- CaScPt2Ga2 in P-3m1, No. 164: PBEsol lowest zone-centre optic mode frequency (negative when imaginary) 65.86 cm⁻¹
- FeNi4Al in C2/m, No. 12: MACE-MPA-0 (machine-learned potential) lowest zone-centre optic mode frequency (negative when imaginary) 103.7 cm⁻¹
- TiPt3Si6 in P3m1, No. 156: PBEsol lowest zone-centre optic mode frequency (negative when imaginary) 33.59 cm⁻¹
- Cd2HgSe2Te in Cm, No. 8: Stillinger-Weber (force field) lowest zone-centre optic mode frequency (negative when imaginary) 63.21 cm⁻¹
- Ti4Ag3 in I4/mmm, No. 139: PBEsol lowest zone-centre optic mode frequency (negative when imaginary) 66.14 cm⁻¹
- CaPdMnGe2 in I-4m2, No. 119: PBEsol lowest zone-centre optic mode frequency (negative when imaginary) 89.48 cm⁻¹
- CaYS2 in P63/mmc, No. 194: SevenNet-0 (machine-learned potential) lowest zone-centre optic mode frequency (negative when imaginary) 58.60 cm⁻¹
- Sr2Sb2Te in I4/mmm, No. 139: SevenNet-0 (machine-learned potential) lowest zone-centre optic mode frequency (negative when imaginary) 29.77 cm⁻¹
- BaBePH in P3m1, No. 156: rVV10+SOC lowest zone-centre optic mode frequency (negative when imaginary) 164.6 cm⁻¹
- Mn2Bi3 in R-3c, No. 167: PBEsol lowest zone-centre optic mode frequency (negative when imaginary) 32.78 cm⁻¹
- LaYO2 in R-3m, No. 166: PBEsol lowest zone-centre optic mode frequency (negative when imaginary) 93.85 cm⁻¹
- Mg2Zn3Ga4 in Fmmm, No. 69: PET-OMAD-S (machine-learned potential) lowest zone-centre optic mode frequency (negative when imaginary) 30.77 cm⁻¹
- Sc3GeTe2 in Fddd, No. 70: PBEsol lowest zone-centre optic mode frequency (negative when imaginary) 52.40 cm⁻¹
- La3Ag2Al4 in C2/m, No. 12: SevenNet-l3i5 (machine-learned potential) lowest zone-centre optic mode frequency (negative when imaginary) -40.73 cm⁻¹
- Ir8Ni in I4/mmm, No. 139: SevenNet-0 (machine-learned potential) lowest zone-centre optic mode frequency (negative when imaginary) 56.29 cm⁻¹
- MgCdSSe in Cm, No. 8: PBEsol lowest zone-centre optic mode frequency (negative when imaginary) 41.18 cm⁻¹
- ordered InP0.8As0.2 in I-4, No. 82: PBEsol lowest zone-centre optic mode frequency (negative when imaginary) 67.31 cm⁻¹
- CoNiCu2 in P3m1, No. 156: r2SCAN lowest zone-centre optic mode frequency (negative when imaginary) 83.48 cm⁻¹
- Nb2Ru in I4/mmm, No. 139: PBEsol lowest zone-centre optic mode frequency (negative when imaginary) 145.2 cm⁻¹
- HfNbCS in P-6m2: PBEsol lowest zone-centre optic mode frequency (negative when imaginary) 86.83 cm⁻¹
- ordered In0.2Ga0.8As in I-4m2, No. 119: SevenNet-l3i5 (machine-learned potential) lowest zone-centre optic mode frequency (negative when imaginary) 49.51 cm⁻¹
- BaAgBiS3 in P21/m, No. 11: PET-OMAD-S+D3(BJ) (machine-learned potential) lowest zone-centre optic mode frequency (negative when imaginary) 36.12 cm⁻¹
- TlHfS2Cl in P21/m, No. 11: MACE-MPA-0 (machine-learned potential) lowest zone-centre optic mode frequency (negative when imaginary) 27.77 cm⁻¹
- LaNiRhSn2 in P4/nmm, No. 129: PBEsol lowest zone-centre optic mode frequency (negative when imaginary) 60.67 cm⁻¹